Simulation summary

crystal & symmetry & system & theory & remark & result \\
\hline
Mo$_3$Si$_4$C$_7$ & R3m & - & SevenNet-l3i5 (machine-learned potential) & without LO-TO splitting & highest-frequency Γ mode without LO–TO splitting 894 cm^-1 \\
CaSn$_2$ZnO$_4$ & Imm2 & - & AK13 & - & effective mass of electrons 0.33 mₑ \\
In2Cu2Sn3 & I4/mmm & on the lattice of In2Au2Sn3 & PBEsol & - & density of electronic states g(E) within roughly 0.2 eV on either side of the Fermi level 0.417 states/eV per atom \\
Pb$_2$Zn$_2$SeTe$_3$ & P-4m2 & - & HSE06 & - & calculated bandgap 0.5 eV \\
Sn2Te2Se & Cmc21 & -2.25% uniaxial strain along [100] & HSE06 & - & density of electronic states g(E) within roughly 0.2 eV on either side of the Fermi level 0.345 states/eV per atom \\
Na$_3$Ba$_3$Sb$_2$Bi & P-62m & - & PBEsol & - & m$_h$* (harmonic average over directions) 0.202 mₑ \\
YSi2 & P6/mmm & -1% uniaxial strain along [0001] & r2SCAN & - & density of electronic states g(E) within roughly 0.2 eV on either side of the Fermi level 0.554 states/eV per atom; average Fermi velocity 7.380 10⁵ m/s; E$_{strained}$ − E$_{unstrained}$ 0.796 meV/atom; uniaxial stress σ (positive in tension) -1.234 GPa \\
Mn4AuAl5 & P4/mmm & - & TASK & - & total magnetic moment per atom 1.3 μB per atom \\